Simulation summary

| crystal | space group | case | measured | theory | result |
|---|---|---|---|---|---|
| VCo | Pm-3m | +3% uniaxial strain along [111] | - | PET-OMat-S (machine-learned potential) | strain-induced change in total energy 7.376 meV/atom; σ_uniaxial (tensile > 0) 6.484 GPa |
| tetragonal Ca2Cu6P5 | I4/mmm | -1.6% biaxial strain in the (001) plane | - | optB88-vdW | DOS near EF (about ±0.4 eV) 0.207 states/eV per atom |
| orthorhombic PbH3BrClF | Pnma | at 1 GPa | - | rVV10 | calculated min. direct gap 2.230 eV |
| tetragonal barium molybdate(VI) | I4_1/amd | - | BaMoO4 (scheelite, I41/a): optical gap = 4.47 eV (powder, ball-milled 30 min at 850 rpm, crystallite size 27 nm, UV-Vis absorption) | hybrid DFT (HSE06) | calculated min. direct gap 5.569 eV; G_Hill 15.07 GPa; E_Hill 41.31 GPa; C11 95.31 GPa; C12 15.71 GPa; C13 34.33 GPa |